{"formula": "MoPI", "sg": "P63mc", "case": "ultrathin sheet, 2-layer", "xc": "r²SCAN+rVV10", "mean nearest-neighbour distance [angstrom]": 2.560, "thickness d from the bottommost to the topmost atom [angstrom]": 9.827, "avg. interlayer spacing [angstrom]": 6.376}
{"formula": "hexagonal gallium monosulfide", "case": "ultrathin sheet, 1L", "xc": "PBE+D3(BJ)", "CBM depth below vacuum [eV]": 3.7}